Simulation summary

Compound; Space group; System; Theory; Remark; Result
ZrTiSi4; F222; neutral Ti-on-Zr antisite, 36-atom cell; PBEsol; -; near-Fermi-level density of states (DOS, window half-width ≈ 0.4 eV) 0.357 states/eV per atom
Hf2W2C3; R-3m; neutral C-on-Hf antisite, 28-atom cell; PBE; -; near-Fermi-level density of states (DOS, window half-width ≈ 0.4 eV) 0.366 states/eV per atom
manganese diboride (MnB2); P6/mmm; neutral vacancy on the boron sublattice (V_B), 24-atom simulation cell; PBEsol; -; "near-Fermi-level density of states (DOS, window half-width ≈ 0.4 eV) 0.341 states/eV per atom; total spin moment per cell 0.001 μB; maximum site-projected spin moment 2.057 μB"
Nb2WCN2; P3m1; neutral oxygen in an interstitial position (O_i), 24-atom simulation cell; PBEsol; -; near-Fermi-level density of states (DOS, window half-width ≈ 0.4 eV) 0.193 states/eV per atom
SrCu2Sb2; Cmme; substitutional silver on the copper site (Ag_Cu) (5-fold site), 1/12 substitution; PBE; -; near-Fermi-level density of states (DOS, window half-width ≈ 0.4 eV) 0.282 states/eV per atom
PtPdTe2S2; Pm; -; revTPSS; -; near-Fermi-level density of states (DOS, window half-width ≈ 0.4 eV) 0.346 states/eV per atom
TaWS3Se; P3m1; P substituting for Se, 1 in 4; rev-vdW-DF2; doubtful; near-Fermi-level density of states (DOS, window half-width ≈ 0.4 eV) 0.472 states/eV per atom
ZnInAl3; P-1; -; r2SCAN; -; near-Fermi-level density of states (DOS, window half-width ≈ 0.4 eV) 0.369 states/eV per atom